crystal; space group; case; theory; remark; result
tetragonal TiCo₄Ge₆; I4̄2m, No. 121; -; DFT (PBEsol); -; energy of formation -0.32 eV per atom
rhombohedral Zr₂Ti₂Cr₃N₇; R3m, No. 160; -; DFT (PBEsol); -; "lattice constant a 3.045 Å; lattice constant c 50.40 Å; density 6.550 g/cm³; mean distance to the nearest neighbour 2.105 Å"
monoclinic In₂Se₃S₂; Cm, No. 8; -; DFT (r2SCAN); -; elastic Debye temperature 213.1 K
rhombohedral Fe₃Se₃S; R3̄m, No. 166; -; SevenNet-0 (machine-learned potential); -; lowest optical phonon at the zone centre (negative if imaginary) 32.87 cm⁻¹
tetragonal Ce₂Pt₄ZnSn₃; P4̄m2, No. 115; -; DFT (LDA); doubtful: it includes the strain energy of another functional's geometry; energy of formation -0.72 eV per atom
Zr2GePTe2; P-4m2; on the lattice of Zr2GeAsTe2; rev-vdW-DF2; -; density of states within about 0.2 eV of the Fermi level 0.334 states/eV per atom
orthorhombic Pt₁₀CdIn; Cmmm, No. 65; under biaxial strain of +0.8% in the (001) plane; DFT (r2SCAN); -; "density of states within about 0.4 eV of the Fermi level 0.810 states/eV per atom; energy relative to the unstrained cell 1.201 meV/atom; mean in-plane stress, positive in tension 1.456 GPa"
triclinic CoNiV₄Se₈; P1̄, No. 2; under 5 GPa pressure; MS-B86bl; -; density of states within about 0.4 eV of the Fermi level 0.641 states/eV per atom
monoclinic TiTa₂NbS₈; P2/m, No. 10; -; r2SCAN+D3(BJ); -; "shortest distance from Nb to its first shell of neighbours 2.476 Å; longest distance from Nb to its first shell of neighbours 2.481 Å"
orthorhombic CaNiO₂; Pmmn, No. 59; under 2 GPa pressure; DFT (r2SCAN); -; volume 11.1 Å³ per atom
trigonal W₂Re₂S₅Te₃; P3m1, No. 156; under biaxial strain of -2% in the (0001) plane; r2SCAN+D3(BJ); -; volume 19.4 Å³ per atom
hexagonal VW₃S₂Se₆; P6̄m2, No. 187; -; rev-vdW-DF2; -; net moment 0.07 μB per atom